- Rh2O3(II)-type alumina, nitrogen on the oxygen site (NO), defect on 8d at 0.15, 0.39, 0.4, under the growth conditions where it forms most easily: r2SCAN with HSE06 band edges formation energy at the VBM for charge state +2 0.53 eV
- ordered Sn0.875Ge0.125O2 (space group Immm, no. 71), interstitial germanium (Ge_{i}), under the most favorable growth conditions for the defect: r2SCAN with HSE06 band edges (remark: further charges may be stable) formation energy at the VBM for charge state +2 -1.92 eV, formation energy at the VBM for charge state +1 0.83 eV
- strontium orthostannate (space group Cmce, no. 64), gadolinium on the strontium site (GdSr), under the most favorable growth conditions for the defect: r2SCAN with HSE06 band edges formation energy at the VBM for charge state +1 -2.46 eV, formation energy at the VBM for charge state 0 2.13 eV
- Pd3CaBa2O6 (space group Fmmm, no. 69), fluorine on the oxygen site (FO), Wyckoff site 32p, x = 0.19, y = 0.12, z = 0.4, growth conditions that most favour this defect: r2SCAN with HSE06 band edges (remark: further charges may be stable) formation energy at the VBM for charge state +1 0.57 eV